First-principles data

Within r²SCAN-D4/SMD//B3LYP-D4, the aqueous cleavage of the Si-N bond of Si(SiH3)3-NHSiH3 (a cluster model of silicon-rich nitride) by acid hydrolysis with H3O⁺ (3 further explicit waters, etchant at 1 mol/L, associative path) (remark: this method missed its lab check; no saddle was found, so a constrained structure stands in for it) is found to have a Gibbs energy of activation Δ‡G for TS1 measured from the isolated reactants (formation of the Si-O bond, 25 °C) of 51.5 kJ mol⁻¹.
Within LDA, a SnSSe (S-Sn-Se from the bottom) on PtSe₂ bilayer sliding from AbC AbC to AbC BcA stacking (anion positions in capital letters, lowest plane first, strained to remove the lattice mismatch) (remark: not checked against measurements; rough, as the gap is nearly or fully closed) is found to have a change in the electrostatic potential step (top vacuum minus bottom vacuum) of -59.0 mV, a switchable 2D sheet polarization (half the size of the change in dipole per area normal to the plane) of 0.261 pC/m, a sliding barrier out of AbC AbC stacking of 49.69 meV per unit cell, a sliding energy barrier per unit area, starting from AbC AbC stacking of 4.221 meV/Å^2, a sliding energy barrier from AbC BcA stacking of 24.67 meV per unit cell and a peak shear stress τ_max, sliding from the AbC AbC stacking of 1032 MPa.
Within r2SCAN, an O atom (bonded to 2 In and 2 Zn; 3.67 Å from the defect) at interstitial H (charge -1; as a hydroxyl; nearest metals Zn at 2.2 Å, In at 2.4 Å, Zn at 2.4 Å, Zn at 2.7 Å and Zn at 3.0 Å) in amorphous multicomponent oxide with In, Ga and Zn cations in a mole ratio of 1:1:2 (remark: such values missed their lab check; a learned potential made the glass; it may ionize in a larger cell; metals trap two of the electrons, and in HSE06 such forms are almost never as stable as charge +1; the sign means little, as η is near 1) is found to have a NQCC C_Q for ¹⁷O of 2.69 MHz and a η (EFG) of 1.
Within r²SCAN on HSE06 geometries, F on O's site next to Ga on Al's site in θ-Al2O3 (C2/m) (charge 0, spin 1/2, on the Al site with 4 O at a mean 1.77 Å and the O site with 3 Al at a mean 1.83 Å, about Cs symmetry, nucleus: O with 3 Al at 1.76 to 1.88 Å, 3.19 Å from the atom with the most spin, mean of 2 alike) (remark: this charge is never the stable one) is found to have an oxygen-17 quadrupole coupling constant (QCC) of 2.99 MHz and an integrated spin magnetization in the atom's Voronoi volume of 0.026 electrons.
Within r2SCAN, In replacing Hf adjacent to Nb replacing Hf in baddeleyite-type HfO₂ (net charge 0 e) is found to have an O QTAIM charge (single atom, 3.1 Å from the defect centre, lower-valued of 2 site types there) of -1.34 e, an average Bader charge of 2 O atoms 3.1 Å from the defect center (higher-valued of 2 types at that distance) of -1.26 e, a q_Bader(Hf) for one atom 3.2 Å from the defect center of 2.65 e, a q_Bader(O) for one atom 3.3 Å from the defect center of -1.26 e, a q_Bader(O) for one atom 3.8 Å from the defect center of -1.33 e and a q_Bader(O) for one atom 3.9 Å from the defect center of -1.34 e.
Vacancy-mediated migration of Ge in hexagonal Ta₂AlC (tantalum aluminum carbide) (P6₃/mmc) (substitutional on the Al site, paired with V_Al) was studied in RPBE on r²SCAN geometries (remark: not checked against measurements; activation energies built on it missed their lab check), where its migration barrier within the (001) plane equals 0.70 eV and its maximum saddle-point energy of the dopant-moving jumps, with the lowest dopant–vacancy pair as zero equals 0.43 eV.
Within rev-vdW-DF2, SiH₄* ⟶ SiH₃* + H* on a 6.3 nm⁻² Cl-precovered, Si-terminated PtSi(011) surface (b < a < c) (simulation cell of 1.58 nm² in the surface plane) (remark: the surface itself rearranges) is found to have a breaking Si-H bond distance at the TS of 1.70 Å, a modulus of the imaginary harmonic frequency of the transition structure on a rigid slab of 92 cm-1, a net charge on the adsorbate at the saddle point (Bader partitioning) of 0.24 e and a zero-point energy contribution to the forward activation barrier of 0.01 eV.
The reaction Hf-O + NH3 → Hf-NH2 + H-O of one molecule with one Hf-O bond in vitreous Hf₂Si₂O₅N₂ (at one 1.89 Å bond picked as typical, with the attacked Hf bonded to 3 O and 2 N, and the leaving O to 1 Si and 1 Hf at an angle of 157° to the bond) was studied in PBE0-D3(BJ) on r²SCAN+rVV10 geometries (remark: not checked against measurements; a learned potential made the glass; the search is unsure in glasses with a metal), where its pre-reactive complex energy relative to the separated reactants (free molecule and empty glass) equals -0.61 eV.
the reaction of Ti(CH₃)Cl₃ with SiH₂Cl₂ to form Ti(SiHCl₂)(CH₃)Cl₂ and HCl in the gas phase was studied in PBE0-D3(BJ)//ωB97X-D3(BJ) (remark: not checked against measurements), where its H(products) − H(reactants) at 298 K equals 172.4 kJ mol⁻¹.
Li on Al's site next to O on N's site in wurtzite AlN (P63mc) (charge 0, spin 1/2, about Cs symmetry, nucleus: N with 4 Al at 1.88 to 1.89 Å, 2.9 Å from the atom with the most spin) was studied in r²SCAN on HSE06 geometries (remark: in a test radical the isotropic part was over 25% off the all-electron value), where its a_iso(¹⁴N) equals 3.96 MHz and its axial part b of the ¹⁴N hyperfine interaction (A∥ = a_iso + 2b) equals 2.64 MHz.
Within RPBE//r²SCAN+rVV10, the reaction Cu* + Cl* + Hdmae(g) → Cu vacancy + Cu(dmae)(g) + HCl(g) (dmae = 2-dimethylaminoethoxide) at a top Cu atom (originally bonded to 3 Cl) on (110) surface of CuCl (lateral cell area of 1.60 nm²) (remark: r2SCAN+rVV10 missed its lab check on which materials etch; the whole slab distorted, so it may not be the real surface) is found to have an overall reaction energy, normalised to the number of atoms removed of 2.60 eV.
Within PBEsol on HSE06 geometries, interstitial H (charge -1; 7.2 Å into the Si0.5Ge0.5 from the Si0.5Ge0.5/SiO2 interface at the channel's upper face; nearest its centre are H at 0.0 Å, Si at 1.6 Å and Si at 2.3 Å) in a stack of HfO₂/SiO₂ on Si₀.₅Ge₀.₅(001) pseudomorphically strained to Si (remark: atoms' shifts narrowly missed their lab check; one small model of the interface; the alloy is an ordered stand-in) is found to have a defect-induced Si 2p core-level binding-energy shift without final-state effects, for an individual atom 1.6 Å from the defect centre of -0.40 eV, a defect-induced Si 2p core-level binding-energy shift without final-state effects, for an individual atom 2.3 Å from the defect centre of -0.24 eV, a defect-induced Si 2p core-level binding-energy shift without final-state effects, for an individual atom 2.5 Å from the defect centre of -0.25 eV, a defect-induced Ge 2p core-level binding-energy shift without final-state effects, for an individual atom 2.6 Å from the defect centre of -0.26 eV, a defect-induced Si 2p core-level binding-energy shift without final-state effects, for an individual atom 2.7 Å from the defect centre of -0.46 eV and an average initial-state Ge 2p BE shift due to the defect for 2 atoms 2.7 Å from its center of -0.34 eV.